Calculated properties

Within DFT-PBEsol, trigonal Ni5Cu3In4 in No. 156 (-1% uniaxial strain along [0001]) is found to have a calculated band gap of 0.00 eV. Within DFT (LDA), rhombohedral CSi3 in No. 146 is found to have a calculated band gap of 0.52 eV.